revPBE gives rock-salt CdS an elastic constant C11 of 136.8 GPa. SevenNet-0 (machine-learned potential) predicts that V2CuAl (P3m1) has an elastic constant C11 of 180.8 GPa, an elastic constant C12 of 177.0 GPa, an elastic constant C13 of 136.3 GPa, an elastic constant C33 of 230.9 GPa and an elastic constant C44 of 19.95 GPa. PBEsol predicts that PdFe (P-6m2) has an elastic constant C11 of 295.6 GPa, an elastic constant C12 of 152.3 GPa, an elastic constant C13 of 124.1 GPa, an elastic constant C33 of 342.8 GPa, an elastic constant C44 of 62.76 GPa and a Poisson's ratio (Hill average) of 0.331. SevenNet-0 (machine-learned potential) gives Ca$_2$FeSbO$_6$ (P4/mmm) an elastic constant C11 of 316.0 GPa, an elastic constant C12 of 88.96 GPa, an elastic constant C13 of 87.27 GPa, an elastic constant C33 of 267.4 GPa and an elastic constant C44 of -63.33 GPa.